First-principles data

NbIr2Co in Cmcm
functional: DFT (r2SCAN)
formation enthalpy: -0.5 eV per atom

TaCoNiAl5 in Pmm2
functional: r2SCAN+rVV10
formation enthalpy: -0.3 eV per atom

CaGaAlSe2TeS in P1
functional: DFT (r2SCAN)
remark: doubtful: it includes the strain energy of another functional's geometry
formation enthalpy: -1.2 eV per atom

Ba2Pd3Bi3 in Immm
functional: hybrid DFT (HSE06)
formation enthalpy: -0.8 eV per atom

Ga3Al2P4Bi in R3m
functional: optPBE-vdW
formation enthalpy: -0.4 eV per atom

NaLiCrO4 in I-4
functional: LAK
remark: doubtful: it includes the strain energy of another functional's geometry
formation enthalpy: -2.0 eV per atom

RuAuCu4 in Pmmm
functional: PET-OMat-S (machine-learned potential)
formation enthalpy: 0.1 eV per atom

Co2AuCuSn4 in P-3m1
functional: DFT (r2SCAN)
formation enthalpy: 0.0 eV per atom

Ga2InPAs2 in P3m1
functional: DFT (r2SCAN)
formation enthalpy: -0.4 eV per atom

Na2TaNbO6 in R3
functional: hybrid DFT (HSE06)
formation enthalpy: -2.7 eV per atom

LaRuSnSi in P21/m
functional: SCAN
remark: doubtful: it includes the strain energy of another functional's geometry
formation enthalpy: -0.9 eV per atom

SrBi3Fe3TiO12 in R3
functional: DFT (PBEsol)
remark: doubtful
formation enthalpy: -1.7 eV per atom